Calculated properties

HSE06 hybrid DFT gives TiNbGa2As2 (space group P4mm) a formation enthalpy of -0.53 eV/atom.
optB88-vdW gives K2TiBr4Cl2 (space group I4/mmm, No. 139) a formation enthalpy of -1.93 eV/atom.
HSE06 hybrid DFT predicts that InGaZnO4 (space group R3m) (-3% uniaxial strain along [11-20]) has a volume of 11.5 Å3/atom.
r2SCAN meta-GGA gives YCd2AsO6 (space group R3) (remark: without LO-TO splitting) a maximum zone-center phonon frequency (no LO-TO splitting) of 739 cm^-1.
r2SCAN meta-GGA predicts that ZrTiHfN3 (space group Imm2, No. 44) (on the lattice of ZrTiNbN3) has a density of states within about 0.2 eV of the Fermi energy of 0.372 states/eV per atom, a directionally averaged bare plasma frequency of 7.543 eV and an orientation-averaged ρλ product of 7.163 10⁻¹⁶ Ω m².
r2SCAN meta-GGA predicts that Mn2HfGeN4 (space group Cm) (remark: not the ground state) has a density of states within about 0.2 eV of the Fermi energy of 0.111 states/eV per atom, a spin polarisation near the Fermi level of 99.97 % and a maximum local spin moment of 4.080 Bohr magnetons.
HSE06 hybrid DFT gives Fe2Co (space group I4/mmm) (at 4 GPa) a volume of 11.7 Å3/atom.
DFT (PBEsol) predicts that Mg4AuTl (space group I422, No. 97) has a B_0 of 50 GPa.